DFT results

HISS run on Hf on In's site near the interface of amorphous HfO2 on amorphous In2O3, 6.6 Å into the amorphous In2O3 from interface 1, at a site bonded to 6 O (remark: one site in one model; shallow levels aren't counted) finished: stable charge q between the valence and conduction band edges of a-In₂O₃ = 1 e